Compound	System	Method	Remark	Result
a-InGaZnO₄ at a low density of 5.24 g/cm³	Zn atom (bonded to 3 O; to 4 O without the defect; 3.29 Å from the defect) at interstitial H (charge -1; as H on metal; nearest metals In at 1.9 Å, In at 2.1 Å, Ga at 3.1 Å, Zn at 3.3 Å and Zn at 3.5 Å)	r2SCAN meta-GGA	such values missed their lab check; a learned potential made the glass; usually not the lowest form at this charge	zinc-67 quadrupolar coupling C_Q 46.4 MHz; EFG asymmetry parameter η 0.64
amorphous In-Ga-Zn oxide (In:Ga:Zn = 1:1:4)	Zn atom (bonded to 4 O; 3.05 Å from the defect) at an O vacancy holding one H (charge +1; as H on metal; the missing O was bonded to 1 In and 2 Zn; nearest metals Zn at 1.8 Å, In at 2.0 Å, Zn at 3.0 Å, Zn at 3.1 Å and Ga at 3.1 Å)	HSE06 on r²SCAN geometries	such values missed their lab check; a learned potential made the glass	zinc-67 quadrupolar coupling C_Q 29.8 MHz
amorphous In-Zn oxide (In:Zn = 1:1)	Zn atom (bonded to 4 O; 3.75 Å from the defect) at an O vacancy (charge 0; the missing O was bonded to 1 In and 3 Zn; nearest metals In at 1.7 Å, Zn at 1.7 Å, Zn at 1.7 Å, Zn at 2.6 Å and Zn at 3.3 Å)	HSE06 on r²SCAN geometries	such values missed their lab check; a learned potential made the glass	zinc-67 quadrupolar coupling C_Q -19.7 MHz
a-In–Ga–Zn–O with cation ratio In:Ga:Zn = 3:1:2	Zn atom (bonded to 4 O at 1.98 to 2.09 Å), quenched sample no. 1, free of defects	LAK on r²SCAN geometries	such values missed their lab check; a learned potential made the glass	zinc-67 quadrupolar coupling C_Q 25.7 MHz